Simulation summary

1. ordered GaTe0.5Se0.5 in P3m1, No. 156, neutral Ga vacancy defect (site 5 of 8), 48-atom cell, chemical potentials of the pure elements: rev-vdW-DF2 (remark: doubtful: it includes the strain energy of another functional's geometry) ΔE_f 2.01 eV
2. SiO2 in P6322, neutral O vacancy (site 1 of 2), 36-atom cell, O-rich: DFT (PBE) ΔE_f 5.05 eV